First-principles data

A two-dimensional structure of MoSeTe (uniaxial ε = +1.5% along the shortest lattice translation) was studied in Stillinger-Weber (force field), where its E_strain equals 2.095 meV atom⁻¹ and its uniaxial stress (tension positive) equals 1.302 N/m.
Within PBE+D3(BJ), PtSn2S5Se [P3m1] (uniaxially strained by +0.5% along [0001]) is found to have an E_strain of -0.012 meV atom⁻¹ and an applied uniaxial stress (σ > 0 for tension) of 0.133 GPa.